DFT results

We ran DFT (PBE) on a 2D sheet of ordered BiBr0.5I0.5Cl2 (+1.5% biaxial strain in its plane) (remark: doubtful) and found that its electron affinity is 4.3 eV.

We ran PET-OMat-S (machine-learned potential) on NbMo3 (Cmmm) (-2% uniaxial strain along [010]) and found that its volume is 16 Å³/atom.